At the r2SCAN0 level, SrBi2ZrO6 (R3) shows a calculated largest spacing between adjacent energy levels near the Fermi level of 5.373 eV and a calculated occupied-unoccupied gap of 5.373 eV.
At the DFT (PBEsol) level, the Mn3Si(001) surface (Pmmn) (12.7 Å film) (remark: doubtful) shows an E_surf of 2.6 J/m^2.
At the DFT-LDA level, the Au3Cu2Zn3(10-10) surface (P-62m) (18.1 Å film) shows a calculated band-gap energy of 0.0 eV.
According to DFT (PBEsol), LiLuSeS (P1) has a mean atomic volume of 20 Å³ per atom.
According to r2SCAN+SOC, the Ga_Al defect (next to 6 Al, 2 Nb, 2 Ti and 2 W) in TiNbWAl5 (P4/mmm) (1 in 20) has an electronic DOS in a window of about ±0.4 eV centered on the Fermi energy of 0.502 states/eV per atom.
According to rev-vdW-DF2, the Se_Sb defect in GaAl5As5Sb (P3m1) (1 in 4) (remark: doubtful: it includes the strain energy of another functional's geometry) has an energy of substitution of -0.7 eV.
At the r2SCAN meta-GGA level, Bi substituting for Sb in NaHgPbSb (F-43m) (1 in 8) shows an energy of substitution of 0.0 eV.
At the EAM (force field) level, the Zr8Au(101) surface (I4/mmm) (11.6 Å film) shows an E_surf of 1.4 J/m^2.
At the DFT (PBEsol) level, BaMoO4 (P21/m) (remark: doubtful) shows a CBM effective mass of 3.27 m0.
At the DFT-LDA level, a 2D sheet of HfZrVS6 (Cm) (2 layers) shows a total magnetic moment per atom of 0.1 μB/atom.
According to DFT (PBEsol), Mn3V3Si2 (Pn-3m) (remark: doubtful) has a calculated band-gap energy of 0.0 eV.
According to r2SCAN+D3(BJ), In6TeSeF14 (Cm) has a CBM effective mass of 0.55 m0.
At the MS1 level, the (100) surface of CaLa5Au6 (Immm) (7.9 Å film) (remark: doubtful: it includes the strain energy of another functional's geometry) shows an E_surf of 0.8 J/m^2.
At the MS0 level, the Ga_V defect in VSnS2Se2 (P-3m1) (1 in 4) shows an electronic DOS in a window of about ±0.4 eV centered on the Fermi energy of 0.254 states/eV per atom, a spin polarisation near the Fermi level of 59.72 %, a net spin magnetic moment per cell of 2.272 μ_B and a max. atomic spin moment ms of 1.260 μ_B.
At the TM level, ThCrS3 (Pnma) (remark: not the ground state; doubtful: it includes the strain energy of another functional's geometry) shows a formation energy per atom of -1.5 eV per atom.
According to r2SCAN meta-GGA, the Pd2InSb(001) surface (P21/c) (15.4 Å film) has an E_surf of 1.2 J/m^2.